Calculations on TlBO2 (P2_1) with r2SCAN+rVV10 yield a frequency of the lowest-lying optic mode at the zone centre of 48 1/cm, a highest zone-centre vibrational frequency including the LO shift of 1490 1/cm and a smallest principal static dielectric constant of 7.06.
Calculations on PbI2 (Pmmn) with r2SCAN+rVV10 yield a frequency of the lowest-lying optic mode at the zone centre of 23 1/cm, a highest zone-centre vibrational frequency including the LO shift of 128 1/cm and a smallest principal static dielectric constant of 7.29.
With r2SCAN+rVV10, we obtain for PbGe2Br3Cl3 (P3) a frequency of the lowest-lying optic mode at the zone centre of 40 1/cm, a highest zone-centre vibrational frequency including the LO shift of 293 1/cm, a total width of the hyperbolic bands of 145 1/cm and an ω_min of the polar optical modes of 40 1/cm.
Calculations on RuAsP (P2_1/c) with r2SCAN+rVV10 yield a frequency of the lowest-lying optic mode at the zone centre of 109 1/cm, a highest zone-centre vibrational frequency including the LO shift of 448 1/cm and an average polar-mode frequency ⟨ω⟩ of 245 1/cm.
Calculations on KMgBr3 (P6_3/mmc) with r2SCAN+rVV10 yield a frequency of the lowest-lying optic mode at the zone centre of -31 1/cm and a highest zone-centre vibrational frequency including the LO shift of 346 1/cm.
Calculations on Ba4H4ICl3 (P4mm) with r2SCAN+rVV10 yield a frequency of the lowest-lying optic mode at the zone centre of 31 1/cm and an average polar-mode frequency ⟨ω⟩ of 113 1/cm.
Calculations on CsBTeS (C2/m) with r2SCAN+rVV10 yield a frequency of the lowest-lying optic mode at the zone centre of 24 1/cm and a highest zone-centre vibrational frequency including the LO shift of 890 1/cm.
With r2SCAN+rVV10, we obtain for spinel MgIn2Se4 a frequency of the lowest-lying optic mode at the zone centre of 42 1/cm and a highest zone-centre vibrational frequency including the LO shift of 296 1/cm.